At the r2SCAN meta-GGA level, Ni3Y4Si [Pmm2] shows an yttrium 4d density of states at the Fermi energy per eV per yttrium atom of 0.72, a nickel 3d density of states at the Fermi energy per eV per nickel atom of 0.35 and a silicon 3p density of states at the Fermi energy per eV per silicon atom of 0.45. At the r2SCAN meta-GGA level, Ni6InAs [P4/mmm] shows a nickel 3d density of states at the Fermi energy per eV per nickel atom of 0.71, an indium 5s density of states at the Fermi energy per eV per indium atom of 0.049, an indium 5p density of states at the Fermi energy per eV per indium atom of 0.048, an arsenic 4s density of states at the Fermi energy per eV per arsenic atom of 0.002 and an arsenic 4p density of states at the Fermi energy per eV per arsenic atom of 0.13. According to r2SCAN meta-GGA, Sn4PtRh2 [R-3m] has a rhodium 4d density of states at the Fermi energy per eV per rhodium atom of 0.43, a platinum 5d density of states at the Fermi energy per eV per platinum atom of 0.21, a tin 5s density of states at the Fermi energy per eV per tin atom of 0.060 and a tin 5p density of states at the Fermi energy per eV per tin atom of 0.26. At the r2SCAN meta-GGA level, InAu2Mg3 [P4/mmm] shows a gold 5d density of states at the Fermi energy per eV per gold atom of 0.045, an indium 5s density of states at the Fermi energy per eV per indium atom of 0.13 and an indium 5p density of states at the Fermi energy per eV per indium atom of 0.48.